Computed values

polar orthorhombic HfO2 (Pca21, no. 29), F-for-O substitution, at the O site with 3 Hf neighbors (average distance 2.10 Å), spin moment 1 μB in the 0 charge state and 0 μB in the -1 charge state, with the 0 charge state in a metastable structure
functional: HSE06 hybrid DFT
remark: one charge is never the lowest (negative U)
transition level above valence band (0/-1): 5.37 eV
transition level below conduction band (0/-1): 0.72 eV